Calculated properties

Hf₂W₃N₅ (R3̄m, no. 166) was studied in PET-OMAD-S (machine-learned potential), where its formation enthalpy equals -0.73 eV per atom.
Within DFT (PBEsol), Mn₃FeSi₄ (R3, no. 146) (under +4.5% shear between [11̄00] and [112̄0]) is found to have a net magnetization of 0.33 μ_B/atom.
Within DFT-LDA, hcp Al (P63/mmc) (+1.5% shear strain between [1-100] and [11-20]) is found to have an E_strained − E_unstrained of 0.144 meV per atom and a τ of 0.318 GPa.
InAl₅Sb₆ (P31m, no. 157) (-2.4% biaxial strain parallel to (101̄0)) was studied in AM05, where its m_e* equals 0.15 m_e.
Within DFT (PBEsol), GaIn₆P₇ (R3m, no. 160) is found to have a V/N of 24.6 Å3/atom.
Within DFT (PBEsol), Mg₂HfSiP₄ (I4̄, no. 82) (at p = 10 GPa) is found to have a V/N of 15.4 Å3/atom.
Within PET-OMAD-S (machine-learned potential), MgCd₂ZnTe₄ (Cm, no. 8) is found to have a V/N of 32.4 Å3/atom.
MoNi (P4/mmm, no. 123) (+1.6% biaxial strain parallel to (001)) was studied in r2SCAN meta-GGA, where its V/N equals 13.1 Å3/atom.